First-principles data

Compound  Symmetry  System  Method  Remark  Result
amorphous InGaZnO₄ surface bearing 6.9 OH groups per nm²  -  reaction C3H9OSi* + H* → C3H10OSi at a full inhibitor layer of (dimethylamino)trimethylsilane (bound by SiMe3(NMe2) + H* → SiC3H9* + C2H7N; 3.4 per nm²), simulation cell cross-section 1.16 nm²  transition-state theory on ωB97M-V//r²SCAN+rVV10  r2SCAN+rVV10 missed its lab check on layers' densities and losses; one patch of a glass that a learned potential made; the saddle may be that of another motion; the slab has a lower form  forward activation energy from the Arrhenius equation at 250 °C 1.59 eV; log10[k₊ (s⁻¹)] for the forward reaction at 250 °C -1.9; log10 of the rate constant of the reverse reaction in s⁻¹ at 250 °C 10.7
dissociative electron ionisation of isolated Sn(CF₃) (products: Sn⁺, CF₃, 2 e⁻)  -  -  ωB97M-V//ωB97X-D3(BJ)  not checked against measurements  thermochemical threshold at 0 K 9.40 eV
breakup of the free negative ion SiCl₂(NiPr₂)⁻ into SiCl(NiPr₂) and Cl⁻ fragments  -  -  ωB97M-V//ωB97X-D3(BJ)  not checked against measurements  reaction energy for dissociation at 0 K 1.47 eV
model SiOCH: methylated a-SiO₂, 2.8 Si-CH₃ nm⁻², 1.4 OH nm⁻²  -  reaction O-H* + TaCl5 → O-TaCl4* + HCl, simulation cell cross-section 1.45 nm²  HSE06-D3(BJ)//r²SCAN+rVV10  r2SCAN+rVV10 missed its lab check on barriers; one patch of a glass that a learned potential made; the slab may have a lower form  activation barrier relative to the adsorbed state 0.65 eV; TS energy relative to separated reactants -0.43 eV
bare Mo(110)  -  reaction Mo(CO)6 → Mo(CO)5* + CO* at a full inhibitor layer of hexafluoroacetylacetone (enol) (bound by Hhfac → C5HO2F6* + ½ H2; 2.6 per nm²), 1.54 nm² cell  r²SCAN+rVV10  not checked against measurements; the inhibitors move aside, over an unknown barrier  energy of the adsorbed products relative to the separated reactants 0.70 eV
gas-phase reaction WO2HCl → WO2 + HCl  -  -  r²SCAN-D4//PBE0-D3(BJ)  not checked against measurements  heat of reaction at 298 K (ΔH, negative if exothermic) 383.3 kJ/mol
monoclinic hafnium oxide  P2₁/c  Pd_Hf center, spin-polarized, total moment 2 μB at charge state +2 and 1 μB at charge state +1  HISS  the host also self-traps holes; such barriers missed their lab check, and real ones can be far lower  classical hole trapping barrier from configuration-coordinate potential energy curves, defect charge +1 before capture 0.03 eV; Marcus hole-capture barrier, q = +1 0.03 eV
H-free amorphous silicon oxycarbide with 9 at.% C (Si₄₂C₁₀O₆₄ model)  -  one triplet O2 molecule, most stable location in one simulation box, center-to-nearest-atom distance in undisturbed glass: 3.04 Å, shortest O···O contact: 3.04 Å  r²SCAN+rVV10  not checked against measurements; the glass is a bond-switching model; the search can miss sites where the gas takes an electron or reacts  dissolution energy (referenced to the free gas, negative if favorable) -0.30 eV; E_sol(with ZPE) − E_sol(without ZPE) 0.02 eV